Computed values

## amorphous WO3 with 4.1 OH per nm² (a model of tungsten's native oxide), reaction O-H* + Ru(EtCp)(NC4H4) → O-Ru(EtCp)* + pyrrole (Ru(EtCp)(NC4H4) = (ethylcyclopentadienyl)(pyrrolyl)ruthenium), 1.46 nm² cell, gas at 10 Pa
transition-state theory on optB88-vdW//r2SCAN+rVV10 results
remark: r2SCAN+rVV10 missed its lab check on sticking probabilities; one patch of a glass that a learned potential made
common logarithm of the net per-site reaction rate in s⁻¹ at 150 °C, competition from other reactions ignored: 4.2
common logarithm of the net per-site reaction rate in s⁻¹ at 250 °C, competition from other reactions ignored: 4.2
common logarithm of the net per-site reaction rate in s⁻¹ at 350 °C, competition from other reactions ignored: 4.1
common logarithm of the net per-site reaction rate in s⁻¹ at 450 °C, competition from other reactions ignored: 4.1

## amorphous SiO2 film surface with an areal OH density of 4.1/nm², reaction O-H* + Ru(tmm)(CO)3 → O-Ru(CO)3(tmm·H)* (Ru(tmm)(CO)3 = tricarbonyl(trimethylenemethane)ruthenium) at a full inhibitor layer of trimethoxy(propyl)silane (bound by Si(nPr)(OMe)3 + H* → SiC5H13O2* + CH4O; 2.8 per nm²), A = 1.45 nm², P = 10 Pa
transition-state theory on optB88-vdW//r2SCAN+rVV10 results
remark: not checked against measurements; an upper limit; from a constrained structure, not a true saddle; one patch of a glass that a learned potential made; the final products' energy is unknown; the slab has a lower form; the true top may be higher; with estimated vibrations
common logarithm of the net per-site reaction rate in s⁻¹ at 150 °C, competition from other reactions ignored: -20.7
common logarithm of the net per-site reaction rate in s⁻¹ at 250 °C, competition from other reactions ignored: -17.1
common logarithm of the net per-site reaction rate in s⁻¹ at 350 °C, competition from other reactions ignored: -14.6

## amorphous Al2O3 film surface with an areal OH density of 7.2/nm², reaction O-H* + WOCl4 → O-WOCl3* + HCl, A = 1.11 nm², P = 10 Pa
transition-state theory on r2SCAN+rVV10 results
remark: this method missed its lab check on sticking probabilities; a higher saddle may lie on the way; includes a surface proton's move; one patch of a glass that a learned potential made; other bonds change too; the slab has a lower form
common logarithm of the net per-site reaction rate in s⁻¹ at 150 °C, competition from other reactions ignored: 4.1
common logarithm of the net per-site reaction rate in s⁻¹ at 250 °C, competition from other reactions ignored: 4.1
common logarithm of the net per-site reaction rate in s⁻¹ at 350 °C, competition from other reactions ignored: 4.1
common logarithm of the net per-site reaction rate in s⁻¹ at 450 °C, competition from other reactions ignored: 4.0

## m-ZrO2(-111) hydroxylated with 4.5 bridging OH nm⁻², reaction O-H* + MoOF4 → O-MoF4(OH)*, A = 1.33 nm², P = 10 Pa
transition-state theory on r2SCAN+rVV10 results
remark: this method missed its lab check on sticking probabilities; includes a rearrangement of the surface; other bonds change too; the product can fall back, so it assumes a further step that takes 1 s; with estimated vibrations
common logarithm of the net per-site reaction rate in s⁻¹ at 150 °C, competition from other reactions ignored: -4.4
common logarithm of the net per-site reaction rate in s⁻¹ at 250 °C, competition from other reactions ignored: -2.4
common logarithm of the net per-site reaction rate in s⁻¹ at 350 °C, competition from other reactions ignored: -2.0
common logarithm of the net per-site reaction rate in s⁻¹ at 450 °C, competition from other reactions ignored: -1.8

## a-Si3N4 surface bearing 4.3 NH2 groups and 4.3 NH groups per nm², reaction N-H* + Ru(EtCp)2 → N-Ru(EtCp)* + EtCpH (Ru(EtCp)2 = bis(ethylcyclopentadienyl)ruthenium) at a full inhibitor layer of benzotriazole (bound by benzotriazole + NH2* → C6H4N3* + NH3; 3.4 per nm²), A = 1.16 nm², P = 10 Pa
transition-state theory on rev-vdW-DF2//r2SCAN+rVV10 results
remark: not checked against measurements; a structure isn't fully relaxed; from a constrained structure, not a true saddle; its edge-sharing tetrahedra may be unusually reactive; one patch of a glass that a learned potential made; the final products' energy is unknown; the slab has a lower form; with estimated vibrations
common logarithm of the net per-site reaction rate in s⁻¹ at 150 °C, competition from other reactions ignored: -70.9
common logarithm of the net per-site reaction rate in s⁻¹ at 250 °C, competition from other reactions ignored: -57.7
common logarithm of the net per-site reaction rate in s⁻¹ at 350 °C, competition from other reactions ignored: -48.6

## bare W(110), reaction [S]* + HfI4 → I* + [S]HfI3* at a full inhibitor layer of butanethiol (bound by BuSH → C4H9* + S* + ½ H2; 2.7 per nm²), 1.48 nm² cell, gas at 10 Pa
transition-state theory on optB88-vdW//r2SCAN+rVV10 results
remark: not checked against measurements; the product can fall back, so it assumes a further step that takes 1 s; with estimated vibrations
common logarithm of the net per-site reaction rate in s⁻¹ at 150 °C, competition from other reactions ignored: -4.9
common logarithm of the net per-site reaction rate in s⁻¹ at 250 °C, competition from other reactions ignored: -6.7
common logarithm of the net per-site reaction rate in s⁻¹ at 350 °C, competition from other reactions ignored: -7.9

## bare Pt(111) slab, reaction HfCp2Me2 → C12H15Hf* + H* (by C-H scission; HfCp2Me2 = bis(cyclopentadienyl)dimethylhafnium), A = 1.07 nm², P = 10 Pa
transition-state theory on r2SCAN+rVV10 results
remark: this method missed its lab check on sticking probabilities; a lower, reacted state exists; its electronic state is in doubt; with estimated vibrations
common logarithm of the net per-site reaction rate in s⁻¹ at 150 °C, competition from other reactions ignored: 4.1
common logarithm of the net per-site reaction rate in s⁻¹ at 250 °C, competition from other reactions ignored: 4.1
common logarithm of the net per-site reaction rate in s⁻¹ at 350 °C, competition from other reactions ignored: 4.1
common logarithm of the net per-site reaction rate in s⁻¹ at 450 °C, competition from other reactions ignored: 4.0

## bare Mo(110) slab, reaction [C2H5O]* + MoO2Cl2 → Cl* + [C2H5O]MoO2Cl* at a full inhibitor layer of ethanol (bound by EtOH → C2H5O* + ½ H2; 5.9 per nm²), A = 1.54 nm², P = 10 Pa
transition-state theory on rev-vdW-DF2//r2SCAN+rVV10 results
remark: not checked against measurements; from a constrained structure, not a true saddle; other bonds change too; the adsorbed precursor is ionized, so this holds only at about one per cell; the separated products may be too high; the top may be a constrained point on the way into the layer; with estimated vibrations
common logarithm of the net per-site reaction rate in s⁻¹ at 250 °C, competition from other reactions ignored: 2.3
common logarithm of the net per-site reaction rate in s⁻¹ at 400 °C, competition from other reactions ignored: 1.7
common logarithm of the net per-site reaction rate in s⁻¹ at 550 °C, competition from other reactions ignored: 1.3

## amorphous MoO3 with 4.1 OH per nm² (a model of molybdenum's native oxide), reaction O-H* + Ru(acac)3 → O-Ru(acac)2* + Hacac (Ru(acac)3 = tris(acetylacetonato)ruthenium), 1.46 nm² cell, gas at 10 Pa
transition-state theory on r2SCAN+rVV10 results
remark: this method missed its lab check on sticking probabilities; an electron probably moves on adsorption; an upper limit; from a constrained structure, not a true saddle; one patch of a glass that a learned potential made; the adsorbed molecule is an ion; with estimated vibrations
common logarithm of the net per-site reaction rate in s⁻¹ at 150 °C, competition from other reactions ignored: -1.8
common logarithm of the net per-site reaction rate in s⁻¹ at 250 °C, competition from other reactions ignored: 0.4
common logarithm of the net per-site reaction rate in s⁻¹ at 350 °C, competition from other reactions ignored: 0.1
common logarithm of the net per-site reaction rate in s⁻¹ at 450 °C, competition from other reactions ignored: -0.6

## bare Cu(111) slab, reaction [C2H3O2]* + HfCp2Cl2 → Cl* + [C2H3O2]Hf(C5H5)2Cl* (HfCp2Cl2 = dichlorobis(cyclopentadienyl)hafnium) at a full inhibitor layer of acetic acid (bound by AcOH → C2H3O2* + ½ H2; 6.7 per nm²), less one molecule per cell,, A = 1.48 nm², P = 10 Pa
transition-state theory on r2SCAN+rVV10 results
remark: not checked against measurements; with estimated vibrations
common logarithm of the net per-site reaction rate in s⁻¹ at 150 °C, competition from other reactions ignored: -7.3
common logarithm of the net per-site reaction rate in s⁻¹ at 250 °C, competition from other reactions ignored: -6.2
common logarithm of the net per-site reaction rate in s⁻¹ at 350 °C, competition from other reactions ignored: -5.4

## amorphous Ta2O5 film surface with an areal OH density of 4.7/nm², reaction O-H* + Ru(EtCp)2 → O-Ru(EtCp)* + EtCpH (Ru(EtCp)2 = bis(ethylcyclopentadienyl)ruthenium) at a full inhibitor layer of bis(dimethylamino)dimethylsilane (bound by SiMe2(NMe2)2 + H* → SiC4H12N* + C2H7N; 3.1 per nm²), A = 1.27 nm², P = 10 Pa
transition-state theory on ωB97M-V//r2SCAN+rVV10 results
remark: not checked against measurements; from a constrained structure, not a true saddle; one patch of a glass that a learned potential made; the final products' energy is unknown; the slab has a lower form; with estimated vibrations
common logarithm of the net per-site reaction rate in s⁻¹ at 150 °C, competition from other reactions ignored: -70.9
common logarithm of the net per-site reaction rate in s⁻¹ at 250 °C, competition from other reactions ignored: -57.8
common logarithm of the net per-site reaction rate in s⁻¹ at 350 °C, competition from other reactions ignored: -48.9

## clean TiN(100) surface, reaction acetone → C3H6O* (in which its C bonds to the surface's N), A = 1.16 nm², P = 10 Pa
transition-state theory on optB88-vdW//r2SCAN+rVV10 results
remark: r2SCAN+rVV10 missed its lab check on sticking probabilities; the product can fall back, so it assumes a further step that takes 1 s; with estimated vibrations
common logarithm of the net per-site reaction rate in s⁻¹ at 150 °C, competition from other reactions ignored: -5.1
common logarithm of the net per-site reaction rate in s⁻¹ at 250 °C, competition from other reactions ignored: -6.8
common logarithm of the net per-site reaction rate in s⁻¹ at 350 °C, competition from other reactions ignored: -7.9
common logarithm of the net per-site reaction rate in s⁻¹ at 450 °C, competition from other reactions ignored: -8.7

## Si(100)-(2×1), with one H on each dimer atom, reaction Si3H8 → SiH(SiH3)2* + H* (opening one of the surface's Si-Si bonds), 1.18 nm² cell, gas at 10 Pa
transition-state theory on r2SCAN+rVV10 results
remark: this method missed its lab check on sticking probabilities; with estimated vibrations
common logarithm of the net per-site reaction rate in s⁻¹ at 150 °C, competition from other reactions ignored: -22.8
common logarithm of the net per-site reaction rate in s⁻¹ at 250 °C, competition from other reactions ignored: -18.4
common logarithm of the net per-site reaction rate in s⁻¹ at 350 °C, competition from other reactions ignored: -15.3
common logarithm of the net per-site reaction rate in s⁻¹ at 450 °C, competition from other reactions ignored: -13.1

## amorphous HfO2 film surface with an areal OH density of 6.7/nm², reaction O-H* + Hf(NMe2)4 → O-Hf(NMe2)3* + HNMe2 (Hf(NMe2)4 = tetrakis(dimethylamido)hafnium) at a full inhibitor layer of ethanethiol (bound by EtSH + OH* → C2H5S* + H2O; 3.3 per nm²), less one molecule per cell,, A = 1.19 nm², P = 10 Pa
transition-state theory on r2SCAN+rVV10 results
remark: not checked against measurements; an unconfirmed saddle; one patch of a glass that a learned potential made; the separated products may be too high; with estimated vibrations
common logarithm of the net per-site reaction rate in s⁻¹ at 150 °C, competition from other reactions ignored: 4.1
common logarithm of the net per-site reaction rate in s⁻¹ at 250 °C, competition from other reactions ignored: 4.1
common logarithm of the net per-site reaction rate in s⁻¹ at 350 °C, competition from other reactions ignored: 3.9

## bare Ru(0001), reaction [S]* + Ru(EtCp)2 → EtCp* + [S]Ru(EtCp) (Ru(EtCp)2 = bis(ethylcyclopentadienyl)ruthenium) at a full inhibitor layer of benzenethiol (bound by PhSH → C6H5* + S* + ½ H2; 1.9 per nm²), 1.57 nm² cell, gas at 10 Pa
transition-state theory on r2SCAN+rVV10 results
remark: not checked against measurements; from a constrained structure, not a true saddle; the separated products may be too high; with estimated vibrations
common logarithm of the net per-site reaction rate in s⁻¹ at 150 °C, competition from other reactions ignored: -54.3
common logarithm of the net per-site reaction rate in s⁻¹ at 250 °C, competition from other reactions ignored: -43.3
common logarithm of the net per-site reaction rate in s⁻¹ at 350 °C, competition from other reactions ignored: -35.9

## Cu2O(100) with bridging OH at an areal density of 5.6/nm², standing in for copper's native oxide, reaction [C5H7O2]* + Ru(tmm)(CO)3 → [C5H7O2]Ru(tmm)(CO)2* + CO (Ru(tmm)(CO)3 = tricarbonyl(trimethylenemethane)ruthenium) at a full inhibitor layer of acetylacetone (enol) (bound by Hacac + OH* → C5H7O2* + H2O; 2.8 per nm²), less one molecule per cell,, A = 1.43 nm², P = 10 Pa
transition-state theory on optB88-vdW//r2SCAN+rVV10 results
remark: not checked against measurements; an unconfirmed saddle; the separated products may be too high; with estimated vibrations
common logarithm of the net per-site reaction rate in s⁻¹ at 150 °C, competition from other reactions ignored: -18.7
common logarithm of the net per-site reaction rate in s⁻¹ at 250 °C, competition from other reactions ignored: -15.4
common logarithm of the net per-site reaction rate in s⁻¹ at 350 °C, competition from other reactions ignored: -13.1